DFT results

Al3Ge (P63/mmc) | r2SCAN meta-GGA | volume per atom: 16.6 Å3/atom
SrCsBr3 (P1) | PET-OMat-S (machine-learned potential) | volume per atom: 44.1 Å3/atom